{"formula": "a-SiO2 with a surface OH coverage of 4.1 per nm²", "case": "reaction O-H* + Ir(acac)3 → O-Ir(acac)2* + Hacac (Ir(acac)3 = tris(acetylacetonato)iridium) at a full inhibitor layer of (dimethylamino)trimethylsilane (bound by SiMe3(NMe2) + H* → SiC3H9* + C2H7N; 2.8 per nm²), 1.45 nm² cell, gas at 10 Pa", "xc": "transition-state theory on optB88-vdW//r2SCAN+rVV10", "remark": "not checked against measurements; crowded by its periodic images; from a constrained structure, not a true saddle; one patch of a glass that a learned potential made; the slab has a lower form; with estimated vibrations", "Arrhenius activation energy of the reaction from the adsorbed state (250 °C) [eV]": 4.77, "log10 of the rate constant of the reaction from the adsorbed state in s⁻¹ (250 °C)": -35.5}
{"formula": "amorphous Si3N4 surface with 4.3 NH2 nm⁻² and 4.3 NH nm⁻²", "case": "reaction N-H* + MoO2Br2 → N-MoO2Br* + HBr at a full inhibitor layer of acetylacetone (enol) (bound by Hacac + NH2* → C5H7O2* + NH3; 3.4 per nm²), less one molecule per cell,, 1.16 nm² cell, gas at 10 Pa", "xc": "transition-state theory on rev-vdW-DF2//r2SCAN+rVV10", "remark": "not checked against measurements; from a constrained structure, not a true saddle; its edge-sharing tetrahedra may be unusually reactive; one patch of a glass that a learned potential made; the products lie above the transition state; the slab has a lower form; with estimated vibrations", "Arrhenius activation energy of the reaction from the adsorbed state (400 °C) [eV]": 1.19, "log10 of the rate constant of the reaction from the adsorbed state in s⁻¹ (400 °C)": 4.3, "log10 of the reaction probability per collision (400 °C)": -7.4}